wurtzite ZnO (space group P6₃mc, #186), Mn_Zn, net charge: +1, number of unpaired electrons: 4 by DFT-r2SCAN => distance of the manganese atom from its nominal lattice position 0.05 Å